Compound; Space group; Case; Method; Remark; Result
otherwise H-covered Si(001)-2×1; -; band of the Si-H stretch of SiH bonded to Ge and two Si (one mode per cell) at the reacting site after the step GeH4(g) → GeH3* + H* (at the two atoms of one dimer (bare Si and bare Ge)), 2.4 nm² cell; PBEsol; "not checked against measurements; the product may have lower forms"; infrared band strength per cell for out-of-plane polarisation 20 km/mol
Mo(N(CH3)2)2 adsorbed on Si-terminated tetragonal MoSi2(112); -; -; rev-vdW-DF2; -; "smallest bond length between Mo of the adsorbate and Si of the surface 2.47 angstrom; nearest-neighbour distance from adsorbate Mo to surface Mo 3.22 angstrom; smallest bond length between N of the adsorbate and Si of the surface 1.85 angstrom; longest intra-adsorbate Mo-N bond length 2.35 angstrom; C–N bond length in the adsorbate 1.47 angstrom"
CN adsorbed on Mo(110); -; -; r2SCAN+rVV10//rev-vdW-DF2; the same calculation in rev-vdW-DF2 missed its lab check; ΔEf (vs. CH₄(g), NH₃(g), H₂(g)) 0.56 eV
free-standing (011) slab of polar orthorhombic (Pca21) ZrO₂ with 12 cation layers; -; P ∥ c, OH⁻(ads) on the P+ face and H⁺(ads) on the P− face, 1 of each per 38 Å² cell; r2SCAN+rVV10; "not checked against measurements; sensitive to the arrangement of H"; E_vac at the face with positive polarisation charge referenced to E_vac at the face with negative polarisation charge 1.25 eV
gas-phase reaction PH2(nPr) → PH3 + propene; -; -; transition-state theory on ωB97M-V//PBE0-D3(BJ); not checked against measurements; "lg(k∞/s⁻¹) at T = 200 °C -19.7; lg(k∞/s⁻¹) at T = 300 °C -13.9; lg(k∞/s⁻¹) at T = 400 °C -9.7"
the gas-phase reaction GeH3(tBu) → GeH3 + tBu; -; -; ωB97M-V//PBE0-D3(BJ); -; "bond dissociation enthalpy at 298 K 287.4 kJ/mol; Gibbs free energy change of the reaction at 298 K and 1 bar 231 kJ/mol; Gibbs free energy change of the reaction at 500 K and 1 bar 193 kJ/mol; Gibbs free energy change of the reaction at 700 K and 1 bar 156 kJ/mol"
reaction Ru(dmbd)* → Ru(CH3C(CH2)C(CH2)CH2)* + H* on Ru/Si-terminated CsCl-type RuSi(110); -; dmbd: 2,3-dimethylbutadiene; r2SCAN+rVV10//rev-vdW-DF2; "the same calculation in rev-vdW-DF2 missed its lab check; the barrier may be too low, as DFT didn't follow the whole path"; transition-state energy relative to the adsorbed reactant 1.06 eV
TiN(111) with a mixed O/OH termination (O:OH = 2:1) filling all sites of the next N layer; -; "surface O atom (bonded to 3 Ti; accepting an H bond from O; 0.1 Å below the adsorbate-free surface's top heavy atom) beside reacted AlMe2(OiPr) (turned into C5H14AlO (with H from the slab, on O)), surface coverage 1.08 nm⁻²"; PBEsol ΔSCF on r2SCAN+rVV10 geometries; "its lab check passed, but had no case like this; an idealized termination; other products may be lower"; binding energy of the O 1s photoemission line (zero at the Fermi level, calibrated using one measured line) 530.56 eV
breakdown of Al(C₂H₅)Cl₂ already adsorbed on Al/Sc-terminated Al₃Sc(111) into AlCl₂* and C₂H₅*; -; -; rev-vdW-DF2; this method missed its lab check; "transition-state energy relative to the adsorbed reactant 0.83 eV; energy of the activated complex relative to the reactant in the gas phase -0.98 eV"
gaseous ZrMeF3⁻; -; doublet, anion of: trifluoro(methyl)zirconium; ωB97X-D3(BJ); -; "Hirshfeld atomic charge of Zr 0.45 e; methyl ligand charge (Hirshfeld) -0.36 e; Hirshfeld charge per F atom -0.36 e; net Hirshfeld spin population at the Zr site 0.88; Hirshfeld spin on the Me ligand 0.05; Hirshfeld spin population on each F atom 0.02"
beta-Ga2O3; C2/m; Ti on Ga's site next to a vacancy of Ga, charge 0, spin 1, on the Ga site with 4 O at a mean 1.84 Å and the Ga site with 4 O at a mean 1.84 Å, about C2h symmetry, nucleus: Ti with 6 O at 1.96 to 1.97 Å, part of the defect, 3.71 Å from the atom with the most spin; r2SCAN on HSE06 geometries; "transition-metal guests' couplings missed their lab check; in a test radical the isotropic part was over 25% off the all-electron value"; "isotropic hyperfine parameter a for ⁴⁷Ti 0.10 MHz; titanium-47 axial hyperfine parameter b, defined by A∥ = a + 2b -0.09 MHz"
the gas-phase reaction BiH2(tBu) → BiH + isobutane; -; -; r2SCAN-D4//PBE0-D3(BJ); "not checked against measurements; spin-orbit coupling is treated only roughly"; molar enthalpy of reaction, Δ_rH_m, at 298 K -25.1 kJ/mol
cubic GaAs; F4̄3m; shear displacement of 1/2[11̄0] across the (111) slip plane, shuffle plane, 2% in-plane biaxial tension; r2SCAN; -; magnitude of the slip vector 4.088 angstrom
amorphous HfO₂ with 6.7×10¹⁴ OH/cm²; -; "reaction Hf(NEtMe)4 → HfC12H32N4(H)* (in which the surface's O-H bond parts, with what it took from the surface in brackets; Hf(NEtMe)4 = tetrakis(ethylmethylamido)hafnium) at a full inhibitor layer of acetylacetone (enol) (bound by Hacac + OH* → C5H7O2* + H2O; 3.3 per nm²), less one molecule per cell,, in-plane cell area 1.19 nm², pressure of the gas 10 Pa"; transition-state theory on ωB97M-V//r2SCAN+rVV10; "not checked against measurements; a product has no bond to the surface, and might desorb; crowded by its periodic images; one patch of a glass that a learned potential made; the product can fall back, so it assumes a further step that takes 1 s; with estimated vibrations"; "log₁₀ of the net reaction rate per surface site (s⁻¹) at 150 °C, side reactions ignored -20.4; log₁₀ of the net reaction rate per surface site (s⁻¹) at 250 °C, side reactions ignored -20.4; log₁₀ of the net reaction rate per surface site (s⁻¹) at 350 °C, side reactions ignored -20.4"
gas-phase reaction AlH(CH₃)₂ + N₂H₄ → AlH(NH₂NH)(CH₃) + CH₄; -; -; ωB97M-V//ωB97X-D3(BJ); -; "Eckart tunneling coefficient of the highest-lying transition state at 100 °C 3.7; Eckart tunneling coefficient of the highest-lying transition state at 200 °C 2.3; Eckart tunneling coefficient of the highest-lying transition state at 300 °C 1.8; Eckart tunneling coefficient of the highest-lying transition state at 400 °C 1.5"
bare α-Al2O3(0001); -; "C atom (bonded to 3 H and C; one of 4 alike) of intact adsorbed SiH3(NiPr2), coverage 0.73 per nm²"; PBEsol ΔSCF on r2SCAN+rVV10 geometries; "its lab check passed, but had no case like this; at best metastable, as a reacted form is lower"; C 1s BE (vs. E_vac of the adsorbate-free surface, one-point calibration to experiment) 289.80 eV
decomposition of adsorbed CH₃N(CH₂)CH₂C(CH₃)(O)O to adsorbed CH₃N(CH₂)CH₂ and adsorbed CH₃C(O)O on the Cu(111) surface; -; -; harmonic transition-state theory on RPBE//rev-vdW-DF2; -; "log10(k1/s⁻¹), forward step, T = 200 °C 10.6; log10(k1/s⁻¹), forward step, T = 300 °C 11.2; log10(k1/s⁻¹), forward step, T = 400 °C 11.7; log10 of the reverse rate constant in s⁻¹ at 300 °C, per site at unit coverages 1.0"
amorphous phase of In-Ga-Zn-O with 5:1:6 cation stoichiometry; -; O atom (neighbours Zn at 2.00 Å (which has 4 O), Zn at 2.19 Å (5 O), In at 2.19 Å (6 O), In at 2.21 Å (6 O)), pristine, quenched model 3, 1 eV broadening, energies calibrated against the measured ZnO peak; r2SCAN with a full core hole; "such values missed their lab check; a learned potential made the glass"; "photon energy at which the O K-edge absorption cross section first reaches 0.25 Mb 531.61 eV; center of mass of the O K-edge XAS spectrum between 528 and 548 eV 537.87 eV; energy position of peak 1 of 2 in the O K-edge X-ray absorption near-edge structure 534.2 eV; O K-edge XAS peak position (peak 2 of 2) 537.7 eV"
wurtzite AlN; P6₃mc; As replacing Al; r2SCAN; -; "number of unpaired spins in charge state +2 0.0; number of unpaired spins in charge state 0 0.0; number of unpaired spins in charge state -1 1; number of unpaired spins in charge state -2 0.0; local magnetic moment on the As atom in charge state -1, within its PAW sphere 0.28 Bohr magnetons"
rutile-type TiO₂(110) slab with 3.5 HCl per nm² adsorbed on its originally bare surface; -; removal of one surface atom as H2O(g), in-plane supercell area: 1.15 nm2; RPBE//r2SCAN+rVV10; "not checked against measurements; a rebuilt layer, which a real surface needn't reach; an upper bound; sensitive to the slab's thickness"; removal energy of the most easily removed site found, with surface species providing any ligands 0.58 eV
O interstitial in amorphous Ga-Zn-O (Ga:Zn = 1:5); -; where at net charge 0 the defect is a peroxide dumbbell, its two O ends bound to Zn at 1.99/2.02 Å and 2.05/2.12 Å respectively; DD-PBE0; "a learned potential made the glass; not checked against measurements, and a related check on crystals missed; a single hole may be bound too weakly; one site in one model"; correlation energy U -0.08 eV
gas-phase reaction InF(OH)2 → In(OH)2 + F; -; -; PBE0-D3(BJ); not checked against measurements; "bond dissociation enthalpy at 298 K 431.1 kJ/mol; ΔS of reaction at T = 298 K and p = 1 bar 133 J/(mol K)"
SiH₄ adspecies on the Si termination of TaSi₂(101̄2); -; -; optB88-vdW//rev-vdW-DF2; "the same calculation in rev-vdW-DF2 missed its lab check on binding energies; some starts fell apart, so it may be short-lived"; "harmonic-oscillator adsorption free energy at 10 Pa, 200 °C 0.51 eV; harmonic-oscillator adsorption free energy at 10 Pa, 300 °C 0.76 eV; harmonic-oscillator adsorption free energy at 10 Pa, 400 °C 1.00 eV"
fcc Rh(111) under a thin melt-quenched TiN layer; -; layer of 44 atoms per nm², mean of 2 samples, 100 Å² surface cell; LAK + Boltzmann transport; "the same calculation in r2SCAN missed its lab check; a learned potential made the layer; so thin a layer can crystallize, which makes the result depend on the cell"; "1 - p (0 for a specular surface) 0.834; surface-scattering contribution to the resistivity–thickness product per surface, thick-film limit 4.31 μΩ cm nm"